Computed values

compound	space group	method	total magnetic moment per atom [μB per atom]
InGaSn2	I-42d	r²SCAN+rVV10	0.00